According to HSE06, H on C's site in 4H-SiC in P63mc (on the 2a site with 4 Si neighbours at a mean 1.89 Å) has a ZPL (h⁺ capture at q = 0) of 1.99 eV, a lattice relaxation energy for hole capture by the 0 charge state of 0.42 eV, a mean phonon energy ħω for hole capture at q = 0 of 80 meV, a Huang–Rhys factor S (lower bound, hole capture, q = 0) of 5.3, a classical barrier ΔEb for non-radiative hole capture in the 0 charge state of 1.47 eV and a luminescence band maximum for radiative capture of a hole by the defect with charge 0 of 1.57 eV.